Within PBE+D3(BJ), Bi₄Sb₂Te₅Se (No. 156) (+1% biaxial strain in the (0001) plane) is found to have an out-of-plane strain normal to (0001) of -1.131 %.
Within DFT (PBEsol), α-AlLiO₂ (-2.4% biaxial strain in the (0001) plane) is found to have an out-of-plane strain normal to (0001) of 0.591 %.
Pb₂SiGeN₄ (No. 156) (+1% biaxial strain in the (0001) plane) was studied in PBE+D3(BJ), where its out-of-plane strain normal to (0001) equals -0.242 %.
Within rev-vdW-DF2, 2H-WTe₂ (+0.75% biaxial strain in the (0001) plane) is found to have an out-of-plane strain normal to (0001) of -0.373 %.
Cd₃HgS₂Se₂ (No. 156) (+1% biaxial strain in the (0001) plane) was studied in r2SCAN meta-GGA, where its out-of-plane strain normal to (0001) equals -0.912 %.
YLaO₃ (No. 164) (+1.5% biaxial strain in the (0001) plane) was studied in DFT (PBEsol), where its out-of-plane strain normal to (0001) equals -1.821 %.
Cd₅ZnTe₆ (No. 157) (+2% biaxial strain in the (0001) plane) was studied in r2SCAN meta-GGA, where its out-of-plane strain normal to (0001) equals -1.379 %.
Within DFT (PBEsol), GaAlO₃ (No. 148) (+1.5% biaxial strain in the (0001) plane) is found to have an out-of-plane strain normal to (0001) of -0.925 %.
CaK₂C₂O₆ (No. 166) (-1.5% biaxial strain in the (0001) plane) was studied in r2SCAN meta-GGA, where its out-of-plane strain normal to (0001) equals 1.864 %.
Within DFT (PBEsol), MgZnO2 (P3m1) (-2.25% biaxial strain in the (0001) plane) is found to have an out-of-plane strain normal to (0001) of 2.408 %.
BaHfNi4Al6 (P6/mmm) (-2.4% biaxial strain in the (0001) plane) was studied in DFT (PBEsol), where its out-of-plane strain normal to (0001) equals 1.532 %.
ordered AlP₀.₅As₀.₅ (No. 160) (-1.2% biaxial strain in the (0001) plane) was studied in DFT (PBEsol), where its out-of-plane strain normal to (0001) equals 0.674 %.
Within r2SCAN meta-GGA, anti-CdI2-type Ag₂O (+3% biaxial strain in the (0001) plane) is found to have an out-of-plane strain normal to (0001) of -3.732 %.
2H-PbI2 (P-3m1) (-3% biaxial strain in the (0001) plane) was studied in rev-vdW-DF2, where its out-of-plane strain normal to (0001) equals 2.994 %.
Within PBE+D3(BJ), Sn₂S₂SeTe (No. 156) (-1% biaxial strain in the (0001) plane) is found to have an out-of-plane strain normal to (0001) of 0.859 %.
Within DFT (PBEsol), GaIn₂Te₂Se (No. 156) (-4.5% biaxial strain in the (0001) plane) is found to have an out-of-plane strain normal to (0001) of 5.298 %.